Computed values

compound	symmetry	case	theory	result
trigonal Al9Tl3N2	P-3m1	-	PBEsol+SOC	mean atomic volume 18.0 Å³ per atom
hexagonal Sc4GaC2Pb	P-6m2	-	hybrid DFT (HSE06)	bulk modulus B0 96 GPa
monoclinic CaMg5Se6	C2/m	-0.8% equibiaxial strain in (100)	DFT (r2SCAN)	mean atomic volume 21.1 Å³ per atom
cubic Sr2ZrTaO6	Fm-3m	-	hybrid DFT (HSE06)	bulk modulus B0 183 GPa
Sc4AlC2Pb	P-6m2	-	DFT-PBEsol	near-Fermi-level density of states (DOS, window half-width ≈ 0.2 eV) 0.473 states/eV per atom; G_Hill 62.62 GPa; aggregate Young's modulus Y (VRH) 153.7 GPa; C11 194.5 GPa; C12 59.57 GPa; C13 38.50 GPa
monoclinic Cu2SrCaMg2Si2N6	C2	-	DFT (LDA)	theoretical electronic band gap 1.60 eV
triclinic C7H7NO3S	P-1	-	HSE06+D3	theoretical electronic band gap 2.96 eV
orthorhombic NiCu5Pd3	Imm2	-	DFT-PBEsol	mean atomic volume 12.4 Å³ per atom